Crystal  System  Method  Remark  Result
2,2,6,6-tetramethyl-3,5-heptanedione (enol) adsorbed on Ru(0001), with a full layer of H in fcc hollows  not dissociated, surface concentration 0.63E14 cm-2  r2SCAN+rVV10  not checked against measurements  adsorption energy (negative if bound) -0.80 eV
amorphous InGaZnO4 of low density (4.75 g/cm³)  O atom (bonded to 1 Ga and 3 Zn at 1.86 to 2.05 Å), defect-free, quenched sample 2  r2SCAN meta-GGA  such values missed their lab check; a learned potential made the glass  quadrupole coupling C_Q of ¹⁷O 1.70 MHz; field-gradient asymmetry η 0.49